DFT results

| formula | method | remark | log10 of the forward rate constant in s⁻¹ (200 °C, per site at unit coverages) | log10 of the forward rate constant in s⁻¹ (300 °C, per site at unit coverages) | log10 of the forward rate constant in s⁻¹ (400 °C, per site at unit coverages) | log10 of the backward rate constant in s⁻¹ (300 °C, per site at unit coverages) |
|---|---|---|---|---|---|---|
| the reaction TiCpCl3* + Si* → TiCpCl2* + SiCl* on Si-terminated C54-TiSi2(111) | harmonic transition-state theory on RPBE//rev-vdW-DF2 | the surface itself rearranges; the barrier may be too low, as DFT didn't follow the whole path; DFT didn't follow the whole path; the saddle is mainly another motion than the bond's breaking | -1.5 | 0.7 | 2.3 | 2.5 |